{"formula": "gaseous POI⁺", "case": "doublet, cation of: iodooxophosphorus", "xc": "ωB97X-D3(BJ)", "zero-point vibrational energy (ZPVE) [eV]": 0.113}
{"formula": "amorphous multicomponent oxide with In, Ga and Zn cations in a mole ratio of 1:3:6", "case": "Ga atom (with a share of the trapped electrons; neighbours O at 1.89, 1.95 and 2.02 Å; nearest metal Zn at 2.52 Å; 1.55 Å from the defect) at an O vacancy (charge 0; the missing O was bonded to 1 Ga and 3 Zn; nearest metals Zn at 1.5 Å, Ga at 1.5 Å, Zn at 2.0 Å, Zn at 2.3 Å and Zn at 3.4 Å)", "xc": "HSE06 on r2SCAN geometries", "remark": "such values missed their lab check; a learned potential made the glass", "NQCC C_Q for Ga-71 [MHz]": -19.2, "η (EFG)": 0.36}
{"formula": "bare monoclinic HfO2(-111)", "case": "reaction Hf* + 4 CF3COOH(g) → Hf vacancy holding 4 H + Hf(CF3COO)4(g) at a top Hf atom (originally bonded to 6 O), 1.31 nm² cell", "xc": "r2SCAN+rVV10", "remark": "this method missed its lab check on which materials etch", "net reaction energy per atom removed [eV]": -1.86}
{"formula": "In_Se defect in a free-standing InSe monolayer", "xc": "HSE06", "remark": "not checked against measurements", "formation energy in the 0 charge state from solid In and solid Se [eV]": 3.23, "zero-charge formation energy in In-rich growth conditions [eV]": 1.94, "zero-charge formation energy in Se-rich growth conditions [eV]": 4.52}
{"formula": "Cu(111) + 9.1 S/nm² (adsorbed on the bare surface)", "case": "removal of one surface atom as Cu(g), surface area of 0.66 nm² per cell", "xc": "r2SCAN+rVV10", "remark": "not checked against measurements; a rebuilt layer, which a real surface needn't reach; an upper bound", "removal energy at the easiest site found, with any ligands taken from the surface [eV]": 4.25}
{"formula": "amorphous multicomponent oxide with In, Ga and Zn cations in a mole ratio of 3:1:2", "case": "O atom (bonded to 3 In and 1 Zn; 3.22 Å from the defect) at interstitial H (charge -1; as H on metal; nearest metals In at 1.7 Å, In at 3.1 Å, In at 3.3 Å, Ga at 3.6 Å and Zn at 3.7 Å)", "xc": "HSE06 on r2SCAN geometries", "remark": "such values missed their lab check; a learned potential made the glass; usually not the lowest form at this charge; the sign means little, as η is near 1", "¹⁷O quadrupolar coupling constant C_Q [MHz]": 2.79}
{"formula": "wurtzite AlN with Mg on 12.5% of the cation sites and W on 4.17% of the cation sites", "case": "stress-free, one quasi-random Al40Mg6W2N48 cell", "xc": "r2SCAN+rVV10", "remark": "this method missed its lab check", "high-frequency relative permittivity ε_∞ perpendicular to c": 4.52, "high-frequency dielectric constant parallel to the c axis": 4.89}
{"formula": "GaInZnO4", "sg": "R3m, #160", "case": "calcium on the indium site (CaIn), ordered cell, defect charge -1", "xc": "PBEsol", "nearest-neighbor Ca–O distance (4 O atoms) [Å]": 2.31, "Ca–O bond-stretching stiffness for each of the 4 O atoms closest to Ca [eV/Å²]": 2.8, "d(Ca–O) for the 5th–6th nearest O atoms [Å]": 2.32, "Ca–O stretching force constant for the 5th to 6th nearest O atoms [eV/Å²]": 2.6}
{"formula": "pair of neutral O and Y atoms in vacuum", "case": "lowest electronic state found, relative to the separated-atom limit", "xc": "scalar-relativistic CCSD(T)", "remark": "not checked against measurements", "pair potential V(r) at r = 0.3 Å [eV]": 2543.9, "pair potential V(r) at r = 0.35 Å [eV]": 1732.2, "pair potential V(r) at r = 0.4 Å [eV]": 1219.3, "pair potential V(r) at r = 0.45 Å [eV]": 885.2, "pair potential V(r) at r = 0.5 Å [eV]": 659.7, "pair potential V(r) at r = 0.6 Å [eV]": 382.4}
{"formula": "gas-phase dissociative ionization e⁻ + SiEt2Cl2 → SiEtCl2 + C2H5⁺ + 2 e⁻", "xc": "B2GP-PLYP-D3(BJ)//ωB97X-D3(BJ)", "remark": "not checked against measurements", "reaction threshold energy from thermochemistry at 0 K [eV]": 11.82}
{"formula": "α-Bi2Pd", "case": "r2SCAN-optimized geometry with lattice parameters b < c < a", "xc": "HSE06 + Boltzmann transport with a constant relaxation time", "remark": "the same calculation in r2SCAN missed its lab check on Hall coefficients for a constant mean free path", "ordinary Hall effect (OHE) coefficient averaged over orientations at 295 K (weak field, negative for electrons) [×10⁻¹⁰ m³/C]": 2.27}
{"formula": "fluorine incorporated in place of oxygen in an amorphous oxide of In, Ga and Zn in the atomic ratio 4:2:3", "case": "O site, d(In–O) = 2.07, 2.10, 2.17 Å in the defect-free cell", "xc": "r2SCAN", "remark": "a learned potential made the glass; not checked against measurements; one site in one model", "energy of reaction of ½F2 with the oxygen vacancy of charge 0 to give a filled site of charge +1 (Fermi level at the bottom of the conduction band, negative if energetically favourable) [eV]": -4.68, "energy of reaction of ½F2 with the oxygen vacancy of charge +2 to give a filled site of charge +1 (Fermi level at the bottom of the conduction band, negative if energetically favourable) [eV]": -4.12}
{"formula": "[ZnF(H2O)5]⁺(aq)", "case": "octahedrally coordinated, singlet spin state", "xc": "ωB97M-V/SMD//B3LYP-D4 with no outer waters", "zinc–fluorine Wiberg bond order (WBO)": 0.17, "zinc–water Wiberg bond order (WBO)": 0.10}
{"formula": "hcp Ru(0001) / 3 atomic planes of Ta-terminated rock-salt TaN(111) / fcc Rh(111) junction", "case": "layers given from bottom to top, coincidence supercell of 4:3:4 surface cells, strain ≤ 0.3%, close-packed directions rotated by 30° then 30° from one crystal to the next", "xc": "RPBE", "remark": "the same calculation in r2SCAN missed its lab check; an idealized interface", "work of adhesion W_ad between the bottom Ru layer and the TaN [J/m^2]": 5.16, "adhesion strength as work of adhesion, TaN to overlying Rh [J/m^2]": 5.19}
{"formula": "loss of one H atom from adsorbed CHCHCHC to the surface, forming CCHCHC* and H*, on Si-terminated TiSi2 (C54) (111)", "xc": "harmonic transition-state theory on r2SCAN+rVV10//rev-vdW-DF2", "remark": "the same calculation in rev-vdW-DF2 missed its lab check on barriers; the surface itself rearranges", "log10 k_fwd (s⁻¹) at 200 °C": 3.0, "log10 k_fwd (s⁻¹) at 300 °C": 4.9, "log10 k_fwd (s⁻¹) at 400 °C": 6.2, "common logarithm of the rate constant of the back reaction in s⁻¹ per site, at 300 °C and unit coverages": 6.5}
{"formula": "amorphous MoO3 with 4.1 OH per nm² (a model of molybdenum's native oxide)", "case": "reaction butanal → butanal* (bound by its C and its O), 1.46 nm² cell", "xc": "optB88-vdW//r2SCAN+rVV10", "remark": "r2SCAN+rVV10 missed its lab check on barriers; a lower path may exist; one patch of a glass that a learned potential made", "E_a from the adsorbed state [eV]": 1.10, "transition-state energy relative to the separated reactants [eV]": -0.05}